## TaMoRu2Au2 (Amm2)
vdW-DF-C09 results
calculated band-gap energy: 0.00 eV